DFT results

We ran r2SCAN on an interstitial O2 molecule in amorphous In-Ga oxide (In:Ga = 1:1) (charge -2, as a peroxide ion, with O bonded to Ga at 2.02 Å, In at 2.27 Å, In at 2.36 Å, and O bonded to Ga at 2.07 Å, In at 2.27 Å) (remark: a learned potential made the glass) and found that its O-O bond length is 1.476 Å, its highest harmonic wavenumber of the defect's atoms, with the host held is 891 cm-1 and its mean Bader charge of that O is -0.73 e. When the gas-phase dissociative ionization e⁻ + WF5(NHMe) → WF5⁺ + NHMe + 2 e⁻ is calculated with B2GP-PLYP-D3(BJ)//ωB97X-D3(BJ) (remark: not checked against measurements), the thermochemical threshold energy at 0 K is 12.42 eV. When cyclo[CH<sub>2</sub>CH<sub>2</sub>CH<sub>2</sub>CHCH](ads) on Ru(0001) is calculated with detailed balance with unit sticking on optB88-vdW//rev-vdW-DF2 (remark: the same calculation in rev-vdW-DF2 missed its lab check on binding energies), the log10 of the desorption rate constant in s⁻¹ (200 °C) is 2.8, the log10 of the desorption rate constant in s⁻¹ (300 °C) is 5.4 and the log10 of the desorption rate constant in s⁻¹ (400 °C) is 7.2. We ran LAK on r²SCAN geometries on arsenic-doped Si<sub>3</sub>Ge (P-4m2) with [As_Ge] = 1.5×10²¹ cm⁻³ (12.5% of that sublattice) (ordered alloy, periodic array of neutral dopants, at the undoped r2SCAN lattice, no spin-orbit coupling) (remark: the same calculation in HSE06 missed its lab check; the sampled k-points may miss some valleys) and found that its Fermi level above the valence band edge is 1.382 eV, its optical effective mass of the electrons is 0.474 m_e and its unscreened plasma energy is 2.09 eV. When Cu grain boundary diffusion along the Σ9 (221)[1-10] symmetric tilt boundary in fcc Au is calculated with RPBE (remark: the same calculation in r2SCAN missed its lab check), the activation energy including any defect formation (along [1-10]) is 0.64 eV and the activation energy including any defect formation (along [11-4]) is 0.88 eV. When a coherent, periodic (111) multilayer of perovskite-phase SrTiO<sub>3</sub> and LaScO<sub>3</sub> (3 and 1 cation planes in turn, stress-free) is calculated with LDA (remark: not checked against measurements), the energy relative to 0.75 perovskite SrTiO3 + 0.25 perovskite LaScO3 is 23.2 meV per formula unit. When HCO* dissociation to CO* and H* on NiSi(010) with mixed Ni/Si termination (indexed with b < a < c) is calculated with harmonic transition-state theory on rev-vdW-DF2 (remark: this method missed its lab check on barriers), the log10 of the forward rate constant in s⁻¹ (200 °C) is 2.1, the log10 of the forward rate constant in s⁻¹ (300 °C) is 4.1, the log10 of the forward rate constant in s⁻¹ (400 °C) is 5.5 and the log10 of the backward rate constant in s⁻¹ (300 °C, per site at unit coverages) is 4.9. When interstitial H at the Σ3 (112)[1-10] symmetric tilt grain boundary in fluorite CoSi2 (one solute atom per 1.04 nm²) is calculated with PBEsol (remark: not checked against measurements; the fracture surfaces are metastable), the Rice-Wang change in the work of separation per solute atom (negative if embrittling) (solute at its most stable site on either fracture surface) is -0.83 eV. We ran optB88-vdW//rev-vdW-DF2 on an adlayer of HCOO on Ni(111) (0.85 nm² cell) (remark: not checked against measurements) and found that its mean formation energy per adsorbate (1.2 per nm², against H2O(g), CH4(g) and H2(g)) is 0.95 eV, its mean formation energy per adsorbate (2.4 per nm², against H2O(g), CH4(g) and H2(g)) is 0.94 eV, its mean formation energy per adsorbate (3.5 per nm², against H2O(g), CH4(g) and H2(g)) is 0.94 eV, its mean formation energy per adsorbate (4.7 per nm², against H2O(g), CH4(g) and H2(g)) is 0.93 eV, its mean formation energy per adsorbate (5.9 per nm², against H2O(g), CH4(g) and H2(g)) is 1.01 eV and its mean formation energy per adsorbate (7.1 per nm², against H2O(g), CH4(g) and H2(g)) is 1.05 eV. When an O atom (bonded to 2 Ga and 1 Zn; 2.62 Å from the defect) at an O vacancy (charge 0; the missing O was bonded to 2 In and 1 Ga; nearest metals Ga at 1.4 Å, In at 1.8 Å, In at 2.3 Å, Zn at 2.7 Å and Zn at 3.4 Å) in amorphous indium gallium zinc oxide with an atomic ratio of In:Ga:Zn = 4:2:3 is calculated with HSE06 on r²SCAN geometries (remark: such values missed their lab check; a learned potential made the glass), the quadrupole coupling C_Q of ¹⁷O is 3.27 MHz. We ran PBEsol ΔSCF on r²SCAN geometries on Al on Si's site next to a vacancy of N in Si2N2O [Cmc21] (charge 0, atom: N with 2 Si at 1.69 to 1.70 Å and 1 Al at 1.78 Å, 1.8 Å from the defect) (remark: such values missed their lab check) and found that its core-level N 1s binding-energy shift (relative to the perfect crystal) is -0.59 eV. We ran r²SCAN+rVV10 on Pca2₁ ZrO<sub>2</sub> with 3.12% Ca on cation sites, compensated by vacancies on 1.56% of O sites ((111) film at +3% biaxial strain, one quasi-random Zr31CaO63 cell) (remark: not checked against measurements) and found that its lattice constant a is 5.333 Å, its lattice constant b is 5.130 Å and its lattice constant c is 5.144 Å. We ran r²SCAN ΔSCF on HSE06 geometries on a Si atom (bonded to 4 O at 1.60 to 1.65 Å; 0.5 Å into the amorphous SiO2 from the interface) in a stack of amorphous SiO<sub>2</sub> on an amorphous InGaZnO<sub>4</sub> substrate (structural model 2) (remark: atoms' shifts narrowly missed their lab check; one small model of the interface; the frozen core made Si's shifts 12% too large in test molecules) and found that its core-level Si 2p binding-energy shift (relative to the mean line inside the amorphous SiO2) is -0.64 eV. When wurtzite GaN with Gd on 8.33% of the cation sites ((0001) film at -2% biaxial strain, one quasi-random Ga44Gd4N48 cell) is calculated with r²SCAN+rVV10, the mean Born effective charge of Ga (perpendicular to c) is 2.63 e, the mean Born effective charge of Ga (along c) is 2.79 e, the mean Born effective charge of Gd (perpendicular to c) is 3.23 e, the mean Born effective charge of Gd (along c) is 3.39 e, the mean Born effective charge of N (perpendicular to c) is -2.68 e and the mean Born effective charge of N (along c) is -2.84 e. We ran HSE06-D3(BJ)//r²SCAN+rVV10 with a CCSD(T) cluster correction on the reaction N-H* + MoO2Cl2 → N-MoO2Cl* + HCl (first ligand exchange) on Si(100)-(2×1), with one NH2 and one H on each dimer, and every NH2 on the same side of the row (1.18 nm² cell) (remark: r2SCAN+rVV10 missed its lab check on barriers) and found that its activation barrier (from the adsorbed state) is 0.62 eV, its reverse barrier (from an intermediate) is 0.48 eV and its overall barrier (largest rise from any state to a later one, desorption included) is 1.15 eV. When a Se atom occupying an O lattice site (Se<sub>O</sub>) in quartz (silica) [P3<sub>2</sub>21, #154] (charge +1, spin 1/2, about C1 symmetry, nucleus: Si with 3 O at 1.58 to 1.59 Å and 1 Se at 2.28 Å, 2.28 Å from the atom with the most spin, mean of 2 alike) is calculated with PBEsol on HSE06 geometries (remark: the isotropic part lacks core polarization), the isotropic ²⁹Si hyperfine coupling a is 20.4 MHz and the axial ²⁹Si hyperfine coupling b (A∥ = a + 2b) is 0.54 MHz. When the gas-phase ion-pair formation e⁻ + PBr → P⁺ + Br⁻ + e⁻ is calculated with ωB97M-V//ωB97X-D3(BJ) (remark: not checked against measurements), the thermochemical threshold energy at 0 K is 9.77 eV. We ran r²SCAN + T-matrix and Boltzmann transport on interstitial F (F<sub>i</sub>) in zinc-blende GeSi (ordered model, charge -1, no free-carrier scattering, 1e20 defects/cm³) (remark: this method missed its lab check on dopants that give free carriers; the real, disordered material conducts heat much less well) and found that its mean phonon-defect scattering rate from the force-constant change alone (0.5 THz) is 0.0034 ns⁻¹, its mean phonon-defect scattering rate from the force-constant change alone (1 THz) is 0.060 ns⁻¹, its mean phonon-defect scattering rate from the force-constant change alone (1.5 THz) is 0.36 ns⁻¹, its mean phonon-defect scattering rate from the force-constant change alone (2 THz) is 1.7 ns⁻¹, its mean phonon-defect scattering rate from the force-constant change alone (3 THz) is 25 ns⁻¹ and its mean phonon-defect scattering rate from the force-constant change alone (4 THz) is 17 ns⁻¹. When the reaction SiH4(g) → SiH3* + H* (dissociative adsorption) at neighbouring atoms of two dimers in one row (bare Ge and bare Ge) on clean Ge(001)-2×1 (2.56 nm² cell) is calculated with r²SCAN+rVV10, the length of the new Si-Ge bond in the product is 2.37 Å and the length of the new H-Ge bond in the product is 1.55 Å. When an O atom (bonded to 1 In and 3 Zn; 3.83 Å from the defect) at interstitial H (charge +1; as a hydroxyl; nearest metals Zn at 2.6 Å, In at 2.7 Å, In at 2.7 Å, In at 2.9 Å and Zn at 2.9 Å) in amorphous indium gallium zinc oxide with an atomic ratio of In:Ga:Zn = 5:1:6 is calculated with r2SCAN (remark: not checked against measurements; a learned potential made the glass; without the cell's charged background, about 0.2 eV higher per unit of positive charge; with the core hole its sign may differ), the initial-state O 1s binding-energy shift (relative to its element's mean in the defect-free film) is 0.04 eV and the initial-state O 1s binding-energy shift (relative to the same atom without the defect) is 0.06 eV. When a Zn atom (bonded to 4 O; 3.75 Å from the defect) at an O vacancy holding one H (charge -1; as H on metal; the missing O was bonded to 2 Ga and 1 Zn; nearest metals Zn at 1.6 Å, Ga at 1.8 Å, Ga at 1.9 Å, Zn at 3.2 Å and In at 3.3 Å) in amorphous InGaZnO<sub>4</sub> (a-InGaZnO<sub>4</sub>) is calculated with LAK on r²SCAN geometries (remark: such values missed their lab check; a learned potential made the glass; it may ionize in a larger cell; metals trap two of the electrons, and in HSE06 such forms are almost never as stable as charge +1), the quadrupole coupling C_Q of ⁶⁷Zn is 34.8 MHz. When the gas-phase ion-pair formation e⁻ + SnHMe2 → SnHMe⁺ (rearranged) + CH3⁻ + e⁻ is calculated with CCSD(T)//ωB97X-D3(BJ) (remark: not checked against measurements), the thermochemical threshold energy at 0 K is 8.85 eV. When gaseous Ti(O)H (name: hydridooxotitanium) is calculated with ωB97X-D3(BJ), the harmonic wavenumber (mode 1 of 3 in ascending order) is 399 cm-1, the harmonic wavenumber (mode 2 of 3 in ascending order) is 1078 cm-1 and the harmonic wavenumber (mode 3 of 3 in ascending order) is 1563 cm-1. We ran HSE06 on r²SCAN geometries on 4H-SiC (P63mc) with In on 2.78% of the C sites (1.3×10²¹ cm⁻³) (periodic array of neutral dopants, site beside 4 Si (hexagonal), at the undoped r2SCAN lattice, site symmetry 3m, no spin-orbit coupling) (remark: not checked against measurements; another form is close in energy, and other methods may prefer it) and found that its dopant scattering potential for holes (rms matrix element times cell volume, between states 0.79 Å⁻¹ apart and 0.27 eV from the band edge) is 84 eV Å³. We ran vdW-DF2 on BF<sub>3</sub> on the bare NiAl(110) surface (coverage 1.08 per nm², intact) (remark: the same calculation in r2SCAN+rVV10 missed its lab check) and found that its adsorption energy (negative if bound) is 0.11 eV. We ran r²SCAN with HSE06 band edges on interstitial Zn in cubic Sc2O3 [Ia-3] (remark: a lower state may be missing; such peaks were too low in GaN) and found that its emission peak if radiative (hole capture at charge 0) is 3.09 eV. We ran LAK on r²SCAN geometries on SiGe (F-43m) with Bi replacing 3.12% of the Ge atoms (7.3×10²⁰ cm⁻³) (ordered alloy, periodic array of neutral dopants, at the undoped r2SCAN lattice, no spin-orbit coupling) (remark: the same calculation in HSE06 missed its lab check; the mass is rough, as the band is strongly mixed) and found that its optical effective mass of the electrons is 0.373 m_e and its unscreened plasma energy is 1.65 eV. When the ligand transfer F* + Si(CH3)4 → CH3* + SiF(CH3)3, which hands CH3 to the added Hf atom (originally bonded to 6 F) on HfF<sub>4</sub>(100) + 1 HfF<sub>4</sub> unit (1.52 nm² cell) is calculated with RPBE//r²SCAN+rVV10 (remark: r2SCAN+rVV10 missed its lab check on barriers), the activation barrier (from the adsorbed state) is 1.65 eV, the transition-state energy (relative to the separated reactants) is 1.94 eV, the reverse barrier (from the adsorbed products) is 1.26 eV and the overall barrier (largest rise from any state to a later one, desorption included) is 1.94 eV. We ran RPBE on rescaled r²SCAN geometries (VASP) on interstitial N at the intrinsic stacking fault on (111) in Al [Fm-3m] (remark: not checked against measurements) and found that its segregation energy (on the lowest site in the fault, negative if bound) is -0.032 eV. We ran r²SCAN+rVV10 on a free-standing HfO<sub>2</sub> slab (parent phase: polar orthorhombic Pca21, orientation: (001), cation layers: 2) (polar axis c, 1×2 cell, with 1 × (O²⁻ added on the positive face and O²⁻ taken off on the negative face) per 52 Å² cell, faces named by its polarization as cut) (remark: not checked against measurements; the film left that phase as it relaxed, and what it became depends on the search) and found that its mean cation Bader charge in cation layer 1 (counted from the polarization's positive face) is 2.57 e and its mean cation Bader charge in cation layer 2 (counted from the polarization's positive face) is 2.57 e. We ran r²SCAN+rVV10 on SiH<sub>3</sub>(NiPr<sub>2</sub>) on NH-covered TiN(111) (θ = 1 ML NH, next-layer N sites) (coverage 1.08 per nm², intact) (remark: not checked against measurements; an idealized termination) and found that its adsorption energy (negative if bound) is -0.65 eV. We ran r2SCAN on an O atom (bonded to 3 In and 1 Ga at 1.86 to 2.55 Å) in a-In-Ga-O (cation ratio In:Ga = 2:1) (defect-free, quenched sample 1) (remark: such values missed their lab check; a learned potential made the glass) and found that its quadrupole coupling C_Q of ¹⁷O is -3.26 MHz and its field-gradient asymmetry η is 0.64.